{"formula": "monoclinic hafnia", "case": "N(O)-N(O) associate, lowest-energy configuration for each charge state", "xc": "DFT (r2SCAN)", "remark": "not checked against measurements", "V_rel (q = +3, EF = VBM) [Å3]": 3.7, "relaxation volume for q = +3, EF at the CBM [Å3]": 6.3}
{"formula": "4H-silicon carbide", "sg": "P6_3mc", "case": "V(Si)-H(i) associate, lowest-energy configuration for each charge state", "xc": "hybrid DFT (HSE06)", "remark": "not checked against measurements", "V_rel (q = -2, EF = VBM) [Å3]": 4.0, "relaxation volume for q = -2, EF at the CBM [Å3]": 3.3, "strain derivative of the defect formation energy, dE_f/dε, for biaxial tension in the (001) plane, q = -2, EF at the VBM [meV/%]": -22, "lowest slope of formation energy vs. tensile strain among defect orientations, uniaxial stress along [100], charge -2, Fermi level at the valence band maximum [meV/%]": -24, "maximum strain derivative of the defect formation energy over orientations, uniaxial tension along [100], charge state -2, Fermi level at the VBM [meV/%]": 8}